Compound, Space group, System, Method, Remark, Result
"6-atom Ir cluster on CH3-terminated Si(111), with one CH3 per top-layer Si atom", -, minimum-energy piled-up or vertical arrangement, r2SCAN+rVV10, -, "shortest Ir-Ir distance in the cluster 2.30 Å; d_min(H_surf) 1.94 Å; qB(cluster) -0.09 e; net spin magnetization of the cluster by Hirshfeld partitioning 5.8 μ_B; binding energy of the cluster to the surface, relative to the free cluster in the same frozen geometry (positive if bound) 1.34 eV"
zinc-blende gallium monoarsenide, "F-43m, cubic", Rh incorporated on the Ga sublattice (Rh_Ga), r2SCAN with HSE06 band edges, "spin-orbit coupling matters here, and is left out; less sure for a partly filled d or f shell; a charge may not be stable", (1-/2-) thermodynamic transition level above the valence band edge 1.34 eV; (1-/2-) thermodynamic transition level below the conduction band edge 0.02 eV